Calculated properties

Compound	Space group	System	Method	Remark	Result	measured
O3-sodium cobalt oxide (10-14)	-	spin-paired calculation	r2SCAN+rVV10	-	surface energy 1.3 J/m²	-
Bi2MnO4	Imm2, #44	-	r2SCAN+U	-	formation energy -1.4 eV per atom	-
K3In3Si20	Pm-3n, #223	-	DFT-r2SCAN	-	volume 23 Å³ per atom	-
Cs6CdPb8	Pa-3, #205	-	r2SCAN+rVV10	-	formation energy -0.3 eV per atom	-
LiZr2Ir2CuSn2	R3m, #160	temperature: 600, bands: hse06, carriers: holes, doping: 19	AMSET without the carriers' screening of phonons (r2SCAN's bands fitted to HSE06's, with spin-orbit coupling)	-	Seebeck coefficient with 10¹⁹ holes per cm³ at 600 K by AMSET 575 μV/K; peak power factor with holes at 600 K by AMSET 90.7 μW/(cm K²); peak power factor with holes at 600 K by AMSET along the best axis 99.3 μW/(cm K²); ratio of the best axis's peak power factor with holes at 600 K by AMSET to the worst axis's at that doping 1.1; peak figure of merit with holes at 600 K for an assumed lattice 2.09	-
Na4PdAu3	Im-3m, #229	-	DFT-r2SCAN	-	volume 20 Å³ per atom	-
HfTiTaNb3O8N4 (1 0 1)	P21, #4	-	DFT-r2SCAN	-	surface energy 1.5 J/m²	-
SnWO4	Pnna	-	DFT-r2SCAN	-	lattice thermal conductivity along a at 300 K by the Boltzmann equation in r2SCAN 1.90 W/(m K); lattice thermal conductivity along b at 300 K by the Boltzmann equation in r2SCAN 1.64 W/(m K); lattice thermal conductivity along c at 300 K by the Boltzmann equation in r2SCAN 1.62 W/(m K); free path beyond which half of the heat is carried at 300 K by the Boltzmann equation in r2SCAN 1.6 nm; mean lattice thermal conductivity with one isotope of each element at 300 K by the Boltzmann equation in r2SCAN 1.73 W/(m K); share of the heat-carrying phonons' scattering that is by four-phonon collisions at 300 K by the Boltzmann equation in r2SCAN 20.0 %	-
SrZnBiH (01-12)	P3m1, #156	-	DFT-r2SCAN	-	surface energy 0.6 J/m²	-
Ga19P7Se13	Cm, #8	-	r2SCAN+rVV10	-	volume 23 Å³ per atom	-
ScGeAsTe4	Pnma, #62	temperature: 900, bands: hse06, carriers: holes, doping: 19	strained cells' levels (r2SCAN, without spin-orbit coupling)	-	holes' deformation potential 3.4 eV	-
2H-MoS2	P63/mmc	temperature: 300	Boltzmann equation in the hybrid HSE06+D3	relaxed again to a volume 8% smaller than its try's	mean lattice thermal conductivity at 300 K by the Boltzmann equation in HSE06 77.55 W/(m K); lattice thermal conductivity in its worst direction at 300 K by the Boltzmann equation in HSE06 7.86 W/(m K); ratio of the best direction's lattice thermal conductivity to the worst's at 300 K by the Boltzmann equation in HSE06 14.30; mean width of the phonons, as a share of their frequency, at 300 K by the Boltzmann equation in HSE06 0.15 %; share of the lattice thermal conductivity that is tunnelling between modes at 300 K by the Boltzmann equation in HSE06 0.09 %	thermal conductivity = 52 W/(m K) (298 K, few-layer)
KCa4(AsO4)3	C2/c, #15	-	DFT-r2SCAN	-	net magnetic moment 0.0 μB per atom	-
HfTiNb4O8N4	P21, #4	-	DFT-HSE06	-	calculated least direct gap 3.05 eV; calculated band gap with spin-orbit coupling 3.00 eV; density 6.83 g/cm³; energy above competing phases 23 meV/atom	-
Cu3Mg2SbO6	R-3c	-	DFT-HSE06	-	calculated band gap 2.5 eV	-
CsNaGd2S4	R-3m, #166	-	r2SCAN+rVV10	-	net magnetic moment 0.0 μB per atom	-